orthorhombic CdSnO3 (Cmcm, orthorhombic)
functional: N12
remark: without LO-TO splitting
highest zone-center phonon frequency: 654 cm-1

orthorhombic Zn2SO (Pmc21, orthorhombic)
functional: HSE06
energy of mixing from ZnO and ZnS in the P63mc structure: 75.70 meV/atom